According to rev-vdW-DF2, a parallel bilayer of MgBr2 on ZrSe2 in AbC BcA stacking (sites lettered from the bottom, anions in capitals, strained to a common lattice) (remark: not checked against measurements) has a theoretical E_gap of 0.48 eV. At the hybrid DFT (HSE06) level, a Zn atom occupying an Al lattice site next to a C atom occupying an Al lattice site in alpha-alumina [R-3c] (charge +2, spin 1, about C1 symmetry, nucleus: C with 3 O at 1.28 to 1.30 Å, part of the defect, 2.81 Å from the atom with the most spin) shows a smallest-magnitude principal value of the ¹³C hyperfine tensor of -0.32 MHz, an A(¹³C) principal value (second largest in magnitude) of -0.83 MHz, a principal ¹³C hyperfine coupling constant of largest magnitude of 1.00 MHz and a core spin-polarisation contribution to the ¹³C Fermi contact term of -0.06 MHz. At the r2SCAN+rVV10//rev-vdW-DF2 level, SiH3SiH2SiH2* on Si-terminated C54-TiSi2(111) precovered by I* at 5.9 nm⁻² (1.36 nm² cell) (remark: the same calculation in rev-vdW-DF2 missed its lab check on clean surfaces; the surface itself rearranges; an adsorbed state may be short-lived; the layer has a lower arrangement that the search missed) shows a formation energy ΔEf with respect to gaseous SiH4 and H2 of -0.44 eV and an adsorption energy difference from the bare surface (positive if weaker) of 0.36 eV. At the ωB97M-V/C-PCM//B3LYP-D4 level, Si-H bond breaking of SiH(GeH3)2-H, modeling SiGe, by HF together with H3O⁺ in aqueous medium (3 further explicit waters, etchant at 1 mol/L, its parts already together, direct path with no adduct) (remark: this method missed its lab check) shows a relative Gibbs energy of the pre-reactive complex (25 °C, separated reactants as zero) of 49.1 kJ/mol, a transition-state Gibbs energy with respect to the separated reactants at 25 °C (Si-F bond forming, Si-H bond breaking, 3 hydrogen transfers) of 114.0 kJ/mol and a G(product complex) − G(separated reactants) at 25 °C of -21.3 kJ/mol. At the DFT (r2SCAN) level, an O atom (bonded to 2 In, 1 Ga and 1 Zn; to 2 In and 1 Ga without the defect; 3.02 Å from the defect) at an O vacancy with one H 3.6 Å away (charge -1; as H on metal; the missing O was bonded to 2 In and 1 Ga; the metals nearest to the vacant site are Zn at 1.5 Å, In at 1.9 Å, Zn at 2.1 Å, Zn at 2.6 Å and Ga at 3.0 Å) in melt-quenched amorphous InGaZnO4 (quench rate 270 K/ps) (remark: not checked against measurements; a learned potential made the glass; metals trap two of the electrons, and in HSE06 such forms are almost never as stable as charge +1; includes a lasting rearrangement of the glass; without the cell's charged background, about 0.2 eV higher per unit of positive charge; with the core hole its sign may differ) shows an initial-state contribution to the O 1s binding energy shift from the average over O atoms in the defect-free film of 0.03 eV and an initial-state contribution to the O 1s binding energy shift, referenced to the same atom with no defect present of 0.29 eV. At the DD-PBE0 on HSE06 geometries level, Nb on Hf's site next to a vacancy of O in monoclinic HfO2 [P21/c] (charge -1, spin 1, on the O site with 4 Hf at a mean 2.20 Å, about C1 symmetry, nucleus: O with 3 Hf at 2.14 to 2.17 Å and 1 Nb at 2.24 Å, 2.24 Å from the atom with the most spin) shows a ¹⁷O hyperfine coupling (Axx + Ayy + Azz)/3 of 0.87 MHz, an axial component of the ¹⁷O hyperfine tensor, (A∥ − A_iso)/2 of 1.87 MHz and a local spin population from Voronoi analysis of 0.065 electrons. At the PBEsol on HSE06 geometries level, a W atom occupying a Zr lattice site in monoclinic zirconia [P2_1/c] (charge +1, spin 1/2, about C1 symmetry, nucleus: Zr with 7 O at 2.04 to 2.27 Å, 3.33 Å from the atom with the most spin) (remark: hardly checked against measurements for such a metal; the isotropic part lacks core polarization) shows a b(⁹¹Zr) (axial hf coupling, A∥ = a + 2b) of -0.63 MHz. At the r2SCAN+rVV10 on rev-vdW-DF2 geometries level, an ordered monolayer of the phosphonic acid C11H25O4P (R-PO(OH)2 → RPO3H* + ½ H2, R = 11-hydroxyundecyl) on pristine (100) face of TiN (remark: this kind of calculation missed its lab check) shows a grafting density σ with minimum energy per molecule (σ = 3.2, 3.74 or 4.48) of 4.48 molecules/nm².